Q: What does rev-vdW-DF2 give for O2 adsorbed on bare TaC(100) (coverage 0.78 per nm², reacted: split into 2 × O (on Ta), 1 O-O bond opened) (remark: the same calculation in r2SCAN+rVV10 missed its lab check; other products may be lower)?
A: The reactive adsorption energy relative to the gas-phase molecule (negative = exothermic) is -6.03 eV.

Task: estimate the RPBE + harmonic transition-state theory on rescaled rev-vdW-DF2 geometries and vibrations result for outward F diffusion at NiAl(100) (Al-terminated) (1.5 F atoms/nm², from the lowest-energy site at a depth of 2.15–4.3 Å to the lowest-energy site within 2.15 Å below the surface) (remark: not checked against measurements).
Answer: log₁₀ k (T = 200 °C, k in s⁻¹) 11.7, log₁₀ k (T = 300 °C, k in s⁻¹) 11.9 and log₁₀ k (T = 400 °C, k in s⁻¹) 12.1

Q: What does LDA give for wurtzite GaN with 25% Be and 25% Hf on the cation sublattice (zero pressure, single Ga<sub>24</sub>Be<sub>12</sub>Hf<sub>12</sub>N<sub>48</sub> SQS realization, uniform (no nucleation or domain walls) switching through the layered hexagonal structure) (remark: the same calculation in r2SCAN+rVV10 missed its lab check; real films switch at far lower fields)?
A: The intrinsic coercive field for forward switching, from the steepest slope of the energy path is 23.9 MV/cm and the intrinsic coercive field for backward switching, from the steepest slope of the energy path is 20.0 MV/cm.

Task: estimate the transition-state theory with Eckart tunneling on r²SCAN-D4//ωB97X-D3(BJ) result for the gas-phase reaction MoCp2 + Si(OH)2(OSiH3)2 → MoH(OSi(OH)(OSiH3)2)Cp2 (second reactant: a molecular model of a geminal silanol; surface modeled: silica) (remark: not checked against measurements; needs a change of spin, so may be far slower; another path, which needs no crossing of spins, may set the rate).
Answer: log10 of the high-pressure rate constant k<sub>∞</sub> (cm³ molecule⁻¹ s⁻¹) on the singlet potential energy surface at T = 100 °C -18.5, log10 of the high-pressure rate constant k<sub>∞</sub> (cm³ molecule⁻¹ s⁻¹) on the singlet potential energy surface at T = 200 °C -18.3, log10 of the high-pressure rate constant k<sub>∞</sub> (cm³ molecule⁻¹ s⁻¹) on the singlet potential energy surface at T = 300 °C -18.2 and log10 of the high-pressure rate constant k<sub>∞</sub> (cm³ molecule⁻¹ s⁻¹) on the singlet potential energy surface at T = 400 °C -18.0

Q: What does PBEsol give for Pt_4 on clean RuO<sub>2</sub>(110) (lowest-energy isomer identified, without surface reaction) (remark: the same calculation in r2SCAN+rVV10 missed its lab check; the slab's magnetism may be an artefact)?
A: The energy per atom to break the cluster up completely into isolated adatoms on the surface is 1.27 eV, the E<sub>detach</sub> (one atom to an isolated adatom) is 2.07 eV, the energy per metal atom referenced to the bulk phase of the metal is 1.47 eV and the E_2 + E_2 − E<sub>N</sub> (adsorbed clusters, N the total number of atoms) is 1.77 eV.

Q: What does r²SCAN + harmonic transition-state theory give for He diffusing interstitially in titanium (Ti) (space group P6<sub>3</sub>/mmc) (∥ [001], fastest axis) (remark: not checked against measurements)?
A: The log₁₀ D (D in m²/s) at 100 °C is -9.7, the log₁₀ D (D in m²/s) at 400 °C is -7.7, the log₁₀ D (D in m²/s) at 800 °C is -6.8, the Arrhenius activation energy E<sub>a</sub> of diffusion at 400 °C is 0.33 eV and the log10 of the diffusion pre-exponential factor D<sub>0</sub> (m²/s) at 400 °C is -5.2.

Q: What does TASK give for N_O with added H near the a-Al<sub>2</sub>O<sub>3</sub>/a-In<sub>3</sub>GaZn<sub>2</sub>O<sub>8</sub> interface (0.1 angstroms inside the In<sub>3</sub>GaZn<sub>2</sub>O<sub>8</sub> (amorphous) from interface 1) (remark: one site in one model; one charge is only metastable; the glass itself may hold the carrier; the passivant doesn't stay bonded at the defect; includes a wider rearrangement of the stack; its depth differs with its charge; the same calculation in HSE06 missed its lab check)?
A: The +4/+3 CTL referenced to the VBM of amorphous In<sub>3</sub>GaZn<sub>2</sub>O<sub>8</sub> is 2.38 eV.

Q: What does HSE06 on r²SCAN geometries give for the metal with the most spin at an O vacancy holding one H (charge 0; with one electron trapped on metals) in amorphous Ga2O3 (remark: not checked against measurements; a learned potential made the glass; this method's Ga and In couplings were 30 to 70% too small in two measured radicals; the isotropic part lacks core polarization; such forms are almost never the stable ones; some sites may ionize in a larger cell)?
A: The isotropic ⁶⁹Ga hyperfine coupling (mean over the 8 sites where it's bonded to 4 O) is 2776 MHz.

Q: What does binary-encounter-Bethe (BEB) theory on G0W0 levels//ωB97X-D3(BJ) give for gaseous ZrCp(NMe2) (name: (cyclopentadienyl)(dimethylamido)zirconium) (remark: not checked against measurements)?
A: The Maxwellian-averaged ionization rate coefficient at an electron temperature of 2 eV is 3.7e-15 m³/s, the Maxwellian-averaged ionization rate coefficient at an electron temperature of 3 eV is 1.6e-14 m³/s, the Maxwellian-averaged ionization rate coefficient at an electron temperature of 5 eV is 6.3e-14 m³/s and the Maxwellian-averaged ionization rate coefficient at an electron temperature of 10 eV is 2.4e-13 m³/s.

Q: What does r2SCAN give for an O vacancy (charge +1; the missing O was bonded to 1 In, 1 Ga and 2 Zn; nearest metals Ga at 2.0 Å, In at 2.1 Å, Zn at 2.7 Å, Zn at 2.8 Å and In at 3.3 Å) in amorphous InGaZnO<sub>4</sub> with a low mass density of 4.75 g cm⁻³ (remark: not checked against measurements; a learned potential made the glass; this form is never the stable one in HSE06)?
A: The second-moment width √M<sub>2</sub> of the full In, Ga and H ESR hyperfine envelope is 375.8 mT, the standard deviation of the full EPR spectrum due to In, Ga and H hyperfine splittings excluding the largest-contributing nucleus is 80.6 mT and the participation ratio (PR) of the spin density as a fraction of a roughly 170-atom cell is 0.058.

Q: What does rev-vdW-DF2 give for H loss from adsorbed Co(CH<sub>2</sub>CHCH<sub>2</sub>)(CO)<sub>3</sub> to give Co(CH<sub>2</sub>CHCH)(CO)<sub>3</sub>* and H* on the Co/Si termination of CoSi(100) in the presence of preadsorbed Si (14.1 atoms nm⁻²) (A = 1.56 nm²) (remark: the surface itself rearranges)?
A: The change in forward activation energy on including zero-point energy is -0.17 eV.

Q: What does HSE06 give for Be<sub>Bi</sub> in tellurobismuthite (bismuth telluride) (remark: this method missed its lab check)?
A: The maximum stable charge state is 0.00 e and the lowest stable charge state q is -1 e.

Task: estimate the PBEsol at r²SCAN's lattice result for the (Sn<sub>In</sub>–H<sub>i</sub>) defect complex in zincblende indium phosphide (space group F-43m) (charge 0, C3v symmetry, local vibrational mode: the 2nd highest of 4, a bend or wag of H across its bond to P, 2-fold degenerate).
Answer: harmonic vibrational frequency (64-site supercell, single k-point) 712 1/cm

Task: estimate the PBEsol result for an isolated V adatom on Rh(111) (remark: the same calculation in r2SCAN+rVV10 missed its lab check on barriers).
Answer: surface migration energy by the hopping mechanism, easiest direction 0.405 eV

Task: estimate the PBEsol on HSE06 geometries result for Ag<sub>Si</sub> in zincblende SiGe (ordered alloy, q = 0, S = 1/2, near-Cs symmetry) (remark: not the lowest state that a search found; not HSE06's ground state; may be spin-contaminated; sensitive to the k-mesh).
Answer: summed spin population Σρ(Ag) 0.11 electrons, summed spin population Σρ(Ge) 0.56 electrons and summed spin population Σρ(Si) 0.32 electrons

Q: What does ωB97M-V/C-PCM//B3LYP-D4 give for the aqueous cleavage of the Ge-F bond of Ge(OH)3-F by H3PO4 (3 further explicit waters, etchant at 1 mol/L, associative path) (remark: this method missed its lab check)?
A: The G(adduct intermediate) − G(separated reactants) at 25 °C is -23.5 kJ mol⁻¹.

Q: What does PBEsol give for cobalt (Co) (space group P6<sub>3</sub>/mmc) (under (11-20)[0001] shear, all other stress components relaxed) (remark: past the first instability in PBEsol)?
A: The d(Co–Co) (most elongated Co–Co bond, shear strain γ = 12.2%) is 2.597 angstrom, the d(Co–Co) (most elongated Co–Co bond, shear strain γ = 14%) is 2.625 angstrom, the d(Co–Co) (most elongated Co–Co bond, shear strain γ = 15.5%) is 2.651 angstrom, the d(Co–Co) (most elongated Co–Co bond, shear strain γ = 17.5%) is 2.687 angstrom and the d(Co–Co) (most elongated Co–Co bond, shear strain γ = 21%) is 2.761 angstrom.

Q: What does r²SCAN ΔSCF on r²SCAN+rVV10 geometries give for a C atom (in C6H15O3Si; bonded to 2 H, O and C; C-O 1.45 Å, C-C 1.51 Å; one of 2 alike) of reacted Si(OEt)4 (split into C6H15O3Si (on Hf and O) and C2H5O (on Hf)) on clean monoclinic HfO<sub>2</sub>(001) slab (coverage 0.95 × 10¹⁴ cm⁻²) (remark: its lab check passed, but had no case like this; the surface is metastable, as it has a lower form; other products may be lower)?
A: The binding energy E<sub>b</sub> of the carbon 1s level with respect to the vacuum level of the surface without adsorbates (calibrated to one measured line) is 292.68 eV.

Q: What does rev-vdW-DF2 give for Al(N(CH3)2)3 adsorbed on Al-terminated θ-CuAl2(001) precovered with 3.8 N(CH3)2 per nm² (A = 1.83 nm²) (remark: a rough estimate, and no saddle)?
A: The energy required to push the molecule through the adsorbed layer, relative to the gas is 0.36 eV.

Task: estimate the r²SCAN with semicore states result for a Ga atom (bonded to 5 O at 1.82 to 2.10 Å) in Ga-Zn-O in the amorphous phase (Ga:Zn at. ratio 2:1) (non-defective cell, melt-quench realization 3) (remark: such values missed their lab check; a learned potential made the glass; the sign means little, as η is near 1).
Answer: ⁷¹Ga NMR quadrupolar coupling parameter C_Q 17.0 MHz

Task: estimate the HSE06 ΔSCF on r²SCAN+rVV10 geometries result for an F atom (bonded to 3 Mg of the surface) of reacted XeF2 (split into Xe (with no bond to the surface) and 2 × F (on Mg)) on clean (100) surface of MgO (coverage 0.71 × 10¹⁴ cm⁻²) (remark: not checked against measurements; other products may be lower).
Answer: ΔBE(F 1s) vs. F bonded to Xe in XeF<sub>2</sub>(g) -1.99 eV

Task: estimate the r²SCAN+rVV10 result for a C atom (in a molecule with no bond to the surface; bonded to 3 H and Si; one of 3 alike) of intact adsorbed SiMe3(NMe2) on Ru(0001) fully covered with fcc-site H (coverage 0.99 × 10¹⁴ cm⁻²).
Answer: r(C-H) 1.09 angstrom, r(C-Si) 1.86 angstrom and height above the topmost non-hydrogen atom of the adsorbate-free surface 4.0 angstrom

Q: What does PBEsol give for Cl-for-Si substitution at the CSL interface of tetragonal MoSi<sub>2</sub>(110) and WC-type TaN(0001) (N-terminated) (one solute per 0.71 nm² of interface, lattice-matched at 4:9 surface cells with a 0.1° twist, mismatch strain of 2.8% and 2.5% taken up by TaN) (remark: not checked against measurements; an idealized interface, with no sites tried inside the TaN)?
A: The impurity segregation energy at the most favourable site with respect to a substitutional lattice site in bulk MoSi<sub>2</sub> (negative = exothermic) is -2.47 eV.

Task: estimate the PBEsol on HSE06 geometries result for the (V<sub>O</sub>–H<sub>i</sub>) defect complex in zircon (ZrSiO<sub>4</sub>) (charge -2, spin 1/2, about C1 symmetry, nucleus: Zr with 1 H at 1.87 Å and 6 O at 2.23 to 2.66 Å, with the most spin).
Answer: ∫(ρ↑ − ρ↓) dV over the atom's Voronoi cell 0.366 electrons

Task: estimate the harmonic transition-state theory on rev-vdW-DF2 result for the reaction MeCpH* → (MeCp)* + H* on Al-terminated D023-ZrAl3(110) (MeCpH: 1-methylcyclopentadiene) (remark: this method missed its lab check on barriers).
Answer: base-10 logarithm of the forward reaction rate constant in s⁻¹ at 200 °C 6.3, base-10 logarithm of the forward reaction rate constant in s⁻¹ at 300 °C 7.7, base-10 logarithm of the forward reaction rate constant in s⁻¹ at 400 °C 8.7, log10 of the site-normalized backward rate constant in s⁻¹ at unit coverages, 300 °C 2.8 and reactive sticking coefficient at 300 °C (log10) -0.7

Task: estimate the r2SCAN result for a Zn atom (bonded to 4 O; 2.83 Å from the defect) at an O vacancy with one H 3.6 Å away (charge -1; as H on metal; the missing O was bonded to 3 In and 1 Ga; the metals nearest to the vacant site are Zn at 1.5 Å, Ga at 1.6 Å, In at 2.5 Å, Zn at 2.8 Å and Zn at 3.5 Å) in amorphous multicomponent oxide with In, Ga and Zn cations in a mole ratio of 3:1:2 (remark: such values missed their lab check; a learned potential made the glass; it may ionize in a larger cell; metals trap two of the electrons, and in HSE06 such forms are almost never as stable as charge +1).
Answer: ⁶⁷Zn NMR quadrupolar coupling parameter C_Q 14.3 MHz and η (EFG) 0.17

Q: What does r²SCAN+rVV10 give for trisilylamine adsorbed on fluorinated rutile SnO2(110), with 4.7 terminal F and 4.7 bridging F per nm² (not dissociated, surface concentration 0.78E14 cm-2) (remark: the gap nearly closes, so it's sensitive to the cell and method; at best metastable, as a reacted form is lower in r2SCAN+rVV10)?
A: The nonlocal vdW term of the adsorption energy is -0.39 eV.

Task: estimate the ωB97M-V/SMD//B3LYP-D4 result for aqueous Si-N bond scission in Si(OH)<sub>3</sub>-N(SiH<sub>3</sub>)<sub>2</sub> (a cluster representing silicon nitride) by H<sub>3</sub>PO<sub>4</sub> in the presence of H<sub>3</sub>O⁺ (3 additional explicit water molecules, 1 M preassociated etchant, associative pathway) (remark: this method missed its lab check; the change with temperature is unreliable; ωB97M-V's Si-N barriers are far below those from measured etch rates).
Answer: ΔG‡ at 80 °C (maximum rise in G from the reactants or any prior minimum) 70.1 kJ mol⁻¹, log10 of the per-bond transition state theory rate in s⁻¹ at 80 °C with 1 M preformed etchant complex 2.5, ΔG‡ at 160 °C (maximum rise in G from the reactants or any prior minimum) 87.6 kJ mol⁻¹ and log10 of the per-bond transition state theory rate in s⁻¹ at 160 °C with 1 M preformed etchant complex 2.4

Q: What does r²SCAN+rVV10 give for the band of the umbrella of CH3 bonded to Si (3 modes per cell) at the reacting site after the step O-H* + SiMe3(NMe2) → O-SiMe3* + HNMe2 on OH-modified Si(111) with one Si–OH bond at every surface Si atom (simulation cell of 1.2 nm²) (remark: an idealized termination; the product may have lower forms)?
A: The lowest harmonic normal-mode frequency within the band is 1260 1/cm, the highest harmonic frequency in the band is 1270 1/cm, the harmonic IR band position for out-of-plane polarization is 1270 1/cm and the band position (harmonic, electric vector parallel to the surface) is 1261 1/cm.

Task: estimate the binary-encounter-Bethe (BEB) theory on G0W0 levels//ωB97X-D3(BJ) result for gaseous GaCl2(PH3) (name: dichloro(phosphine)gallium) (remark: not checked against measurements).
Answer: Maxwellian-averaged ionization rate coefficient at an electron temperature of 2 eV 5.7e-16 m³/s, Maxwellian-averaged ionization rate coefficient at an electron temperature of 3 eV 4.2e-15 m³/s, Maxwellian-averaged ionization rate coefficient at an electron temperature of 5 eV 2.5e-14 m³/s and Maxwellian-averaged ionization rate coefficient at an electron temperature of 10 eV 1.2e-13 m³/s

Task: estimate the HSE06 result for Li<sub>i</sub> in Al<sub>2</sub>SbAs (space group P-4m2) (atomically ordered alloy) (remark: a lower state may be missing; this method missed its lab check).
Answer: maximum stable charge state 1 e and lowest stable charge state q 0.00 e

Task: estimate the CCSD(T)//ωB97X-D3(BJ) result for the gas-phase dissociative electron attachment e⁻ + AlCl2(OSiMe3) → AlCl(OSiMe3) + Cl⁻ (remark: not checked against measurements).
Answer: thermodynamic energy threshold E<sub>thr</sub> at 0 K 1.53 eV